Calculated properties

HCOOH* → HCOO* + H* on Rh(211) already carrying 9.4 × 10¹⁴ CO/cm² (cell cross-section 1.07 nm^2) was studied in r2SCAN+rVV10//rev-vdW-DF2 (remark: not checked against measurements; the slab's lower magnetic state isn't used), where its energy change of the surface reaction, each species adsorbed on its own equals 0.06 eV.
Si2H6(ads) → SiH3SiH2(ads) + H(ads) on Si-terminated CoSi2(111), PF3-precovered at 1.8 nm⁻² (cell cross-section 1.12 nm^2) was studied in rev-vdW-DF2 (remark: not checked against measurements; an adsorbed state may be short-lived), where its energy change of the surface reaction, each species adsorbed on its own equals -0.83 eV.
the reaction acac* → CH3CCHC(CH3)O* + O* on Al/Cu-terminated θ-CuAl2(101) (acac: acetylacetonate) was studied in rev-vdW-DF2 (remark: not checked against measurements; the surface itself rearranges), where its energy change of the surface reaction, each species adsorbed on its own equals -0.79 eV.
CH3CH2I* → CH2CH2I* + H* on Mo(110) precovered with 5.3 Br/nm² (cell cross-section 1.12 nm^2) was studied in rev-vdW-DF2 (remark: not checked against measurements; the layer rearranges into a higher form than its reference, and a lower one may exist; an adsorbed state may be short-lived), where its energy change of the surface reaction, each species adsorbed on its own equals 0.12 eV.
the reaction Al(CH3CH(CH2)CH3)2* + ZrI4* → Al(CH3CH(CH2)CH3)2I* + ZrI3* on Al-terminated D023-ZrAl3(110) was studied in RPBE//rev-vdW-DF2 (remark: this method puts whole depositions too far uphill), where its energy change of the surface reaction, each species adsorbed on its own equals 0.24 eV.
CH3CH2OH* dissociation into CH3CHOH* + H* on the Ru(0001) surface at an acac coverage of 2.5 nm⁻² (1.59 nm² cell, acac: acetylacetonate) was studied in RPBE//rev-vdW-DF2 (remark: not checked against measurements), where its energy change of the surface reaction, each species adsorbed on its own equals 0.02 eV.
the reaction CHCHNH* → CHCHN* + H* on Al-terminated NiAl(100) was studied in RPBE//rev-vdW-DF2 (remark: not checked against measurements), where its energy change of the surface reaction, each species adsorbed on its own equals -0.14 eV.
the surface reaction CHCHCCCHCHC_ads → CCHCHCC_ads + C2H2_ads over Ir(100) was studied in RPBE//rev-vdW-DF2 (remark: not checked against measurements), where its energy change of the surface reaction, each species adsorbed on its own equals -0.10 eV.
The ligand transfer F* + AlCl3 → Cl* + AlFCl2, which hands Cl to a top Hf atom (originally bonded to 5 F and 3 O) on fluorinated monoclinic HfO2(-111), with 18.3 F per nm² (1.31 nm² cell) was studied in RPBE//r2SCAN+rVV10 (remark: not checked against measurements; other bonds change too; the starting site has a lower form; the surface is metastable, as it has a lower form), where its ΔE_rxn from the most strongly bound state found to the separated products equals 0.47 eV.
the surface reaction CHOH* → COH* + H* over η2-CuAl(001) (Al/Cu termination, b < c < a setting) was studied in r2SCAN+rVV10//rev-vdW-DF2 (remark: not checked against measurements), where its energy change of the surface reaction, each species adsorbed on its own equals 0.99 eV.
*CH3OH → *CH3O + *H on the Al/Ru-terminated RuAl(110) facet was studied in RPBE//rev-vdW-DF2 (remark: not checked against measurements), where its energy change of the surface reaction, each species adsorbed on its own equals -0.68 eV.